First-principles data

DFT-PBEsol gives MgZn5O6 (space group C2, #5) a formation energy per atom of -1.69 eV atom⁻¹.

DFT-PBEsol predicts that the (001) surface of rock-salt RbF (space group Fm-3m) (17.2 Å film) (remark: doubtful: it includes the strain energy of another functional's geometry) has an E_surf of 0.16 J/m^2.

EAM (force field) predicts that NiFe (10-10) (space group R-3m, #166) (3.6 Å film) has an E_surf of 1.81 J/m^2.

DFT-PBEsol predicts that AlMo (space group Cmmm, #65) has a near-Fermi-level density of states (DOS, window half-width ≈ 0.2 eV) of 0.589 states/eV per atom and a Fermi-surface average of v_F of 6.497 10⁵ m/s.